Cs3Rb3ZnHg2Te3 (Imm2)
functional: DFT-PBEsol
mean high-frequency relative permittivity: 6.646
directionally averaged long-wavelength refractive index: 2.578

rhombohedral Ca$_2$HgZnTe$_4$ (R3m)
functional: DFT-PBEsol
remark: doubtful
mean high-frequency relative permittivity: 7.789
directionally averaged long-wavelength refractive index: 2.791

rhombohedral Zn$_2$Al$_3$InO$_8$ (R-3m)
functional: DFT-PBEsol
mean high-frequency relative permittivity: 3.814
directionally averaged long-wavelength refractive index: 1.953
birefringence (n$_e$ − n$_o$): 0.085

cubic perovskite LaAlO$_3$
functional: r2SCAN+D3(BJ)-ATM
mean high-frequency relative permittivity: 4.451
directionally averaged long-wavelength refractive index: 2.110
birefringence (n$_e$ − n$_o$): 0.000
lab value: LaAlO3 (R-3c): refractive index = 2 (single crystal, at 611 nm); LaAlO3 (phase not stated): electronic permittivity = 4

Rb2KNaAu4Se2S2 (Imm2)
functional: DFT-PBEsol
mean high-frequency relative permittivity: 5.082
directionally averaged long-wavelength refractive index: 2.254

monoclinic Cu$_2$Al$_2$Se$_3$S (Pm)
functional: DFT-PBEsol
mean high-frequency relative permittivity: 5.585
directionally averaged long-wavelength refractive index: 2.363

trigonal Mg$_2$Pb$_2$SSe$_3$ (P3m1)
functional: DFT-PBEsol
mean high-frequency relative permittivity: 6.623
directionally averaged long-wavelength refractive index: 2.574

trigonal MgCd$_2$Zn$_3$Te$_6$ (P3m1)
functional: DFT-PBEsol
remark: doubtful
mean high-frequency relative permittivity: 8.461
directionally averaged long-wavelength refractive index: 2.909

triclinic Mg2BeHgZn2TeS5 (P1)
functional: DFT-PBEsol
mean high-frequency relative permittivity: 6.348
directionally averaged long-wavelength refractive index: 2.519

tetragonal ordered Cd$_{0.25}$Zn$_{0.75}$Te (P-4m2), under biaxial strain of -1.6% in the (001) plane
functional: DFT-PBEsol
remark: doubtful
mean high-frequency relative permittivity: 9.090
directionally averaged long-wavelength refractive index: 3.015

trigonal NaIrTe$_2$ (P-3m1)
functional: DFT-PBEsol
remark: doubtful
mean high-frequency relative permittivity: 16.47
directionally averaged lattice thermal conductivity κ$_L$ at 300 K: 6.172 W/m-K
300 K lattice thermal conductivity (LTC) transverse to the c axis: 8.663 W/m-K
lattice thermal conductivity κ$_L$ along c at 300 K: 1.190 W/m-K
isotopically pure lattice thermal conductivity κ$_{pure}$ at 300 K, averaged over x, y and z: 6.250 W/m-K
directionally averaged long-wavelength refractive index: 4.058

rhombohedral Sb$_6$WO$_{12}$ (R-3)
functional: r2SCAN+D3(BJ)
mean high-frequency relative permittivity: 4.983
directionally averaged long-wavelength refractive index: 2.232
birefringence (n$_e$ − n$_o$): 0.131

Zn5SSe4 (R3m), -2.4% biaxial strain in the (11-20) plane
functional: DFT-PBEsol
remark: doubtful
mean high-frequency relative permittivity: 7.132
directionally averaged long-wavelength refractive index: 2.671

trigonal Rb$_2$KCl$_3$ (P-3m1)
functional: HLE16
mean high-frequency relative permittivity: 1.926
directionally averaged long-wavelength refractive index: 1.388
birefringence (n$_e$ − n$_o$): 0.001

rhombohedral ordered Mg$_{0.2}$Zn$_{0.8}$O (R3m)
functional: DFT-PBEsol
remark: doubtful
mean high-frequency relative permittivity: 4.876
directionally averaged lattice thermal conductivity κ$_L$ at 300 K: 31.51 W/m-K
300 K lattice thermal conductivity (LTC) transverse to the c axis: 35.88 W/m-K
lattice thermal conductivity κ$_L$ along c at 300 K: 22.77 W/m-K
isotopically pure lattice thermal conductivity κ$_{pure}$ at 300 K, averaged over x, y and z: 34.29 W/m-K
directionally averaged long-wavelength refractive index: 2.208

orthorhombic BaRaSe$_2$ (Pmmn), superlattice period 2 + 2
functional: DFT-r2SCAN
mean high-frequency relative permittivity: 4.678
directionally averaged long-wavelength refractive index: 2.163